HSE06 on r2SCAN geometries predicts that a Ga atom (bonded to 4 O; 3.89 Å from the defect) at an O vacancy (charge 0; the missing O was bonded to 1 Ga and 3 Zn; nearest metals Zn at 1.6 Å, Zn at 1.6 Å, Zn at 1.9 Å, Ga at 2.2 Å and Ga at 3.2 Å) in a-GaZnO (Ga:Zn = 1:1) (remark: such values missed their lab check; a learned potential made the glass) has a nuclear quadrupole coupling constant C_Q of ⁷¹Ga of 19.8 MHz.
r2SCAN with semicore states predicts that a Ga atom (bonded to 4 O at 1.82 to 1.87 Å) (the higher in coupling of 2 such) in In-Ga-Zn oxide (amorphous, 3:2:1 metal atomic ratio) (quenched sample no. 4, free of defects) (remark: such values missed their lab check; a learned potential made the glass) has a nuclear quadrupole coupling constant C_Q of ⁷¹Ga of 18.3 MHz.